First-principles data

Formula, Space group, System, Method, Remark, Result
galena (lead(II) sulfide), -, tin incorporated on the sulfur sublattice (SnS), r2SCAN+rVV10 with HSE06 band edges, a further charge may be stable; this method missed its lab check, highest stable charge state 4 e
rhombohedral LAO, No. 167, molybdenum interstitial (Mo_{i}), HSE06, a lower state may be missing; the guest may have taken a host atom's site; a further charge may be stable; this method missed its lab check, highest stable charge state 6 e
ordered Ga0.5Al0.5Sb, No. 115, "magnesium interstitial (Mg_{i}), chemically ordered alloy", r2SCAN+rVV10 with HSE06 band edges, a further charge may be stable; a lower state may be missing, highest stable charge state 2 e
ceria (CeO2), Fm-3m, Se on O's site, HSE06, a further charge may be stable, highest stable charge state 6 e; q_min (lowest stable charge state) 0.00 e
BiSbTe3, P2/m, "Sn on Te's site, an ordered alloy, on the 2n site with 1 Sb + 2 Bi neighbours at a mean 3.04 Å", HSE06, a charge may not be stable; a further charge may be stable; this method missed its lab check, highest stable charge state 2 e
cubic lanthana, No. 206, sulfur incorporated on the oxygen sublattice (SO), r2SCAN with HSE06 band edges, a further charge may be stable, highest stable charge state 6 e; q_min (lowest stable charge state) -1 e
ordered In0.25Al0.75P, No. 215, "germanium incorporated on the indium sublattice (GeIn), chemically ordered alloy", HSE06, a further charge may be stable; this method missed its lab check, highest stable charge state 1 e; q_min (lowest stable charge state) 0.00 e
ordered GeSe0.25S0.75, No. 2, "iodine incorporated on the selenium sublattice (ISe), chemically ordered alloy", HSE06, this method missed its lab check, highest stable charge state 1 e; q_min (lowest stable charge state) -1 e
ordered inverse spinel zinc orthostannate, No. 91, fluorine interstitial (F_{i}), r2SCAN with HSE06 band edges, a lower state may be missing; the guest may have taken a host atom's site, highest stable charge state 2 e
ordered Mg0.5Zn0.5Se, No. 115, "carbon incorporated on the zinc sublattice (CZn), chemically ordered alloy", DD-RSH-CAM, -, highest stable charge state 2 e; q_min (lowest stable charge state) -2 e
rhombohedral Bi2Se3, R-3m, interstitial Ar, DD-RSH-CAM, the carriers may be the host's own; a charge may not be stable; a lower state may be missing; the guest may have taken a host atom's site; a further charge may be stable; this method missed its lab check, highest stable charge state 2 e
tungsten(VI) oxide, No. 14, nitrogen interstitial (N_{i}), r2SCAN with HSE06 band edges, a lower state may be missing; a charge may not be stable; a further charge may be stable, highest stable charge state 5 e
ordered In0.75Al0.25As, No. 215, "manganese interstitial (Mn_{i}), chemically ordered alloy", r2SCAN+rVV10 with HSE06 band edges, a lower state may be missing; a further charge may be stable, highest stable charge state 2 e; q_min (lowest stable charge state) 1 e
Al2SbAs, P-4m2, "Rh on Al's site, an ordered alloy", DD-RSH-CAM, -, highest stable charge state 1 e; q_min (lowest stable charge state) -1 e
ordered Mg0.25Zn0.75Se, No. 215, "vanadium incorporated on the zinc sublattice, chemically ordered alloy", HSE06, this method missed its lab check, highest stable charge state 1 e; q_min (lowest stable charge state) 0.00 e
GaAl3P4, P-43m, "interstitial O, an ordered alloy", DD-RSH-CAM, a lower state may be missing; this method missed its lab check, highest stable charge state 0.00 e; q_min (lowest stable charge state) -2 e